According to HSE12s, RuIrAu2 in I-4m2 has an average DOS within approximately ±0.2 eV of the Fermi level of 0.728 states/eV per atom and an average vF of 3.692 10⁵ m/s.
At the r²SCAN level, AlCo2Ga in Fm-3m shows an average DOS within approximately ±0.2 eV of the Fermi level of 0.489 states/eV per atom and an average vF of 2.856 10⁵ m/s.
At the optB88-vdW level, BHf3In in Pm-3m shows an average DOS within approximately ±0.2 eV of the Fermi level of 0.502 states/eV per atom.
According to SCAN+rVV10, Rh2TaZn in I4/mmm has an average DOS within approximately ±0.2 eV of the Fermi level of 0.279 states/eV per atom and an average vF of 7.079 10⁵ m/s.
At the GGA-PBEsol level, CoRh2Zn in Cmmm (keeping the IrRh2Zn lattice) shows an average DOS within approximately ±0.2 eV of the Fermi level of 1.460 states/eV per atom, an average vF of 2.634 10⁵ m/s, a DOS spin polarization near EF of -26.41 % and a largest local magnetic moment (spin contribution) of 1.603 μB.
At the LDA level, Ir2Ru in I4/mmm (keeping the RuPt2 lattice) shows an average DOS within approximately ±0.2 eV of the Fermi level of 0.921 states/eV per atom and an average vF of 6.019 10⁵ m/s.
At the r²SCAN+SOC level, TiRh2 in Cmmm (-0.5% biaxial strain in the (001) plane) shows an average DOS within approximately ±0.2 eV of the Fermi level of 0.655 states/eV per atom, a strain energy of 0.753 meV per atom and an average in-plane stress (σxx + σyy)/2 (tensile > 0) of -1.755 GPa.
According to HSE, CGe2Si5 in Cmm2 has an average DOS within approximately ±0.2 eV of the Fermi level of 0.017 states/eV per atom.
According to optB88-vdW, VCrIr3Co3 in P-6m2 (remark: doubtful) has an average DOS within approximately ±0.2 eV of the Fermi level of 0.853 states/eV per atom, a DOS spin polarization near EF of -7.15 % and a largest local magnetic moment (spin contribution) of 1.301 μB.
According to LDA, F5Se2Si in C2/m has an average DOS within approximately ±0.2 eV of the Fermi level of 0.126 states/eV per atom.
According to HSE12s, Li2Cu in I4/mmm (on the lattice of Ag2Cu) has an average DOS within approximately ±0.2 eV of the Fermi level of 0.356 states/eV per atom and an average vF of 7.674 10⁵ m/s.
At the rSCAN level, NbW in Fd-3m (-3% uniaxial strain along [001]) shows an average DOS within approximately ±0.2 eV of the Fermi level of 0.619 states/eV per atom, an average vF of 7.557 10⁵ m/s, a strain energy of 15.37 meV per atom and a tension-positive uniaxial stress of -9.703 GPa.
At the GGA-PBEsol level, TaAs in R3m shows an average DOS within approximately ±0.2 eV of the Fermi level of 0.475 states/eV per atom, an average vF of 2.968 10⁵ m/s, an isotropically averaged Drude plasma energy of 3.134 eV, a Drude plasma frequency for light polarized in the basal plane of 3.510 eV, a Drude ħω_p (c-axis component) of 2.196 eV and a ρ0λ averaged over transport directions of 20.01 10⁻¹⁶ Ω m².
According to HSE, Al3BaCu2 in P6/mmm has an average DOS within approximately ±0.2 eV of the Fermi level of 0.344 states/eV per atom.
At the LDA level, CsCl-type RuV (+4.5% strain along [111], no Poisson relaxation) shows an average DOS within approximately ±0.2 eV of the Fermi level of 1.693 states/eV per atom, an average vF of 2.883 10⁵ m/s, a strain energy of 30.32 meV per atom and a tension-positive uniaxial stress of 16.54 GPa.
At the GGA-PBEsol level, GaAl3N3As in Pm (-0.8% uniaxial strain along [100]) shows an average DOS within approximately ±0.2 eV of the Fermi level of 0.073 states/eV per atom, a strain energy of 0.604 meV per atom and a tension-positive uniaxial stress of -1.800 GPa.